Simulation summary

According to r2SCAN+rVV10, the band of the bend of OH bonded to Si (mixed with the Si-O stretch of OH bonded to Si; motion of the slab's own bonds; the higher in wavenumber of 2 such; 2 modes per cell) at the reacting site before the step O-H* + O-SiCl3* → (O)2SiCl2* + HCl (earlier: SiCl4 binds at O-H and loses Cl as HCl) on amorphous SiO2 with 4.1 OH per nm² (1.5 nm² cell) (remark: not checked against measurements; one small patch, and a learned potential made the glass) has an infrared intensity I_⊥ (per cell, field perpendicular to the surface plane) of 13 km/mol.
At the rev-vdW-DF2 level, the band of the symmetric Mo-O stretch of O bonded to Mo (one mode per cell) at the reacting site after the step N-H* + MoO2Cl2 → N-MoO2Cl* + HCl on Si(100)-(2×1), with one NH2 and one H on each dimer, and every NH2 on the same side of the row (1.2 nm² cell) (remark: not checked against measurements; the product may have lower forms) shows an infrared intensity I_⊥ (per cell, field perpendicular to the surface plane) of 1.3 km/mol.
At the r2SCAN+rVV10 level, the band of the antisymmetric N-H stretch of hydrogen-bonded NH2 bonded to Si (the higher in wavenumber of 2 such; one mode per cell) at the reacting site after the step N-MoF5* + NH3 → N-MoF4(NH2)* + HF (earlier: MoF6 binds at N-H and loses F as HF; one surface proton had also moved) on β-Si3N4(0001) with 6.0 NH2 and 6.0 NH per nm² (1.5 nm² cell) (remark: not checked against measurements; the product may have lower forms) shows an infrared intensity I_⊥ (per cell, field perpendicular to the surface plane) of 4.0 km/mol.